DFT results

crystal; space group; method; result
Au₂CuPS₄; P1; r²SCAN; "r.m.s. amplitude of vibration of copper parallel to the a axis at 298 K 0.133 angstrom; u_rms(Cu) along b at 298 K 0.165 angstrom; u_rms of Cu along c at 298 K 0.125 angstrom; r.m.s. amplitude of vibration of gold parallel to the a axis at 298 K 0.128 angstrom; u_rms(Au) along b at 298 K 0.133 angstrom; u_rms of Au along c at 298 K 0.135 angstrom"
alpha-quartz-type GaAsO4; P3121; r²SCAN; "u_rms of Ga along c at 298 K 0.086 angstrom; square root of the mean-square displacement (MSD) of Ga along an axis normal to c at 298 K 0.091 angstrom; u_rms of As along c at 298 K 0.082 angstrom; square root of the mean-square displacement (MSD) of As along an axis normal to c at 298 K 0.087 angstrom; u_rms of O along c at 298 K 0.109 angstrom; square root of the mean-square displacement (MSD) of O along an axis normal to c at 298 K 0.116 angstrom"
PtCuF₆; Cc; r²SCAN; "r.m.s. amplitude of vibration of copper parallel to the a axis at 298 K 0.093 angstrom; u_rms(Cu) along b at 298 K 0.097 angstrom; u_rms of Cu along c at 298 K 0.084 angstrom; r.m.s. amplitude of vibration of platinum parallel to the a axis at 298 K 0.089 angstrom; u_rms(Pt) along b at 298 K 0.081 angstrom; u_rms of Pt along c at 298 K 0.077 angstrom"
(NH4)2C2O4·H2O; P21212; r2SCAN+rVV10; "r.m.s. amplitude of vibration of oxygen parallel to the a axis at 298 K 0.123 angstrom; u_rms(O) along b at 298 K 0.137 angstrom; u_rms of O along c at 298 K 0.190 angstrom; r.m.s. amplitude of vibration of nitrogen parallel to the a axis at 298 K 0.138 angstrom; u_rms(N) along b at 298 K 0.132 angstrom; u_rms of N along c at 298 K 0.143 angstrom"